Computed values

formula & symmetry & system & method & remark & result \\
\hline
Pd$_2$Si & P-62m & $\mathrm{Ti_{i}}$ & DFT (r2SCAN) & not checked against measurements & dissolution energy of Ti, referenced to bulk Ti 0.05 eV \\
RhAl & Pm-3m & one He atom captured by the Al monovacancy, He surrounded by 8 Rh and 6 Al, including the cost of creating the vacancy, relative to gas-phase He and pure elemental Al & DFT (r2SCAN) & not checked against measurements & heat of solution without zero-point correction 3.74 eV; dissolution energy including zero-point vibrational energy 3.83 eV \\
MoP & P-6m2 & Os on Mo's site & PBEsol on r2SCAN geometries & not checked against measurements & solution energy of Os relative to bulk Os and bulk Mo 1.58 eV \\
glassy GeS$_2$ & - & one Cl2 molecule, most stable site in a single supercell, center 1.41 Å from the nearest unperturbed host atom, shortest guest–host distance d(Cl–S) = 2.76 Å & rev-vdW-DF2 on r2SCAN+rVV10 geometries & not checked against measurements; a learned potential made the glass; for the intact gas, which may also react with the glass & incorporation energy relative to the isolated gas species (negative if bound) -0.56 eV \\
Al$_3$Sc & Pm-3m & $\mathrm{Re_{Sc}}$ & DFT (r2SCAN) & not checked against measurements & solution energy of Re relative to bulk Re and bulk Sc 2.56 eV \\
amorphous Ta$_4$N$_5$ with one added Na atom & - & inserted into the largest voids, then relaxed, average over sites & RPBE on r2SCAN geometries & not checked against measurements; a learned potential made the glass; the glass settled further at some sites; an estimate, as the glass settled further at some sites & E$_{sol}$ (ref. bulk Na) 0.50 eV \\
NbB2 & P6/mmm & Ge on B's site & optB86b-vdW on r2SCAN geometries & not checked against measurements & solution energy of Ge relative to bulk Ge and bulk B 4.56 eV \\
an extra Be atom in amorphous Mo2C & - & relaxed from the largest voids, mean over sites & PBEsol on r2SCAN geometries & not checked against measurements; a learned potential made the glass & E$_{sol}$ (ref. bulk Be) -0.29 eV \\
TiAl$_3$ & I4/mmm & $\mathrm{Br_{i}}$, ground-state configuration, Br kicks out Al and occupies its site, 6 Al + 3 Ti neighbours, host Al off lattice sites, μ_Br from Br$_2$(g) & RPBE on rescaled r2SCAN geometries & not checked against measurements & heat of solution without zero-point correction 4.70 eV; solution energy including r2SCAN zero-point energy 4.72 eV \\